crystal	space group	case	theory	result
hcp yttrium	-	-1.2% (0001) biaxial strain	DFT (PBEsol)	min. optical phonon freq. at Γ (imag. as negative) 85.31 cm-1
yttrium aluminum indium nitride Y3AlIn2N6	P31m	-	PET-OMat-S (machine-learned potential)	min. optical phonon freq. at Γ (imag. as negative) 110.7 cm-1
tantalum chromium nitride Ta2CrN3	P-62m	-	MACE-MPA-0 (machine-learned potential)	min. optical phonon freq. at Γ (imag. as negative) -134.0 cm-1
rock-salt InAs	Fm-3m	+0.8% biaxial strain in the (111) plane	SevenNet-l3i5 (machine-learned potential)	min. optical phonon freq. at Γ (imag. as negative) 48.87 cm-1
Li2CdSiSe4	I-4	-	DFT (PBE)	min. optical phonon freq. at Γ (imag. as negative) 56.73 cm-1; relative permittivity εr (electronic contribution, averaged over directions) 5.452
tin lead zirconium oxide SnPbZr2O6	Pmm2	-	MACE-MPA-0 (machine-learned potential)	min. optical phonon freq. at Γ (imag. as negative) -79.67 cm-1
scandium indium nitride ScInN2	Cm	-	PET-MAD-S 1.6+D3(BJ) (machine-learned potential)	min. optical phonon freq. at Γ (imag. as negative) 119.2 cm-1
L12 MnNi3	Pm-3m	-	DFT (PBE)	min. optical phonon freq. at Γ (imag. as negative) 207.7 cm-1
Li2HOI	Pnma	+3.6% shear strain between [100] and [010]	DFT (PBE)	min. optical phonon freq. at Γ (imag. as negative) 30.38 cm-1; relative permittivity εr (electronic contribution, averaged over directions) 2.767; direction-averaged n(0) 1.663
titanium molybdenum nitride TiMoN2	P-6m2	-	PET-MAD-S 1.6 (machine-learned potential)	min. optical phonon freq. at Γ (imag. as negative) 123.2 cm-1
PbGeSTe	R3m	-	PET-OMat-S (machine-learned potential)	min. optical phonon freq. at Γ (imag. as negative) 44.87 cm-1
VN	P63/mmc	-2% biaxial strain in the (0001) plane	DFT (PBEsol)	min. optical phonon freq. at Γ (imag. as negative) 305.1 cm-1
niobium tungsten sulfide NbWS4	P-6m2	+1.5% (0001) biaxial strain	GFN1-xTB (tight binding)	min. optical phonon freq. at Γ (imag. as negative) 14.66 cm-1
HT-lithium cobalt oxide	-	+0.5% strain applied along the [0001] axis	DFT (PBE)	min. optical phonon freq. at Γ (imag. as negative) 218.9 cm-1
PtNi3Al4 intermetallic	Pm	-	SevenNet-l3i5 (machine-learned potential)	min. optical phonon freq. at Γ (imag. as negative) 110.5 cm-1
hafnium titanium oxide HfTiO2	P-6	-	SevenNet-l3i5 (machine-learned potential)	min. optical phonon freq. at Γ (imag. as negative) 91.91 cm-1
tantalum molybdenum nitride Ta3Mo3N4	P4mm	-0.5% strain applied along the [110] axis	SevenNet-0 (machine-learned potential)	min. optical phonon freq. at Γ (imag. as negative) 33.47 cm-1
GaS	-	sheet	r2SCAN meta-GGA	min. optical phonon freq. at Γ (imag. as negative) 59.95 cm-1
lithium bismuth bromide LiBiBr4	C2/m	-	MACE-MPA-0+D3(BJ) (machine-learned potential)	min. optical phonon freq. at Γ (imag. as negative) 44.73 cm-1
h-BN	P63/mmc	+2% biaxial strain in the (0001) plane, other dimensions held	GFN1-xTB (tight binding)	min. optical phonon freq. at Γ (imag. as negative) 20.09 cm-1
Al2BN3	-	sheet, -1% biaxial strain in its plane	DFT (PBEsol)	min. optical phonon freq. at Γ (imag. as negative) 157.9 cm-1
alpha-nickel(II) sulfide	-	-	DFT-LDA	min. optical phonon freq. at Γ (imag. as negative) 91.45 cm-1
iridium nickel silicide IrNi7Si4	P-3m1	-	PET-OMat-S (machine-learned potential)	min. optical phonon freq. at Γ (imag. as negative) 65.85 cm-1
PdAuIn8 intermetallic	C222	-	PET-OMat-S (machine-learned potential)	min. optical phonon freq. at Γ (imag. as negative) 32.15 cm-1